Compound & Space group & System & Theory & Mean electron effective mass [m_e] \\
\hline
silver bifluoride (AgHF2) & P63/mmc & +2.4% biaxial strain in the (0001) plane & r2SCAN meta-GGA & 0.57 \\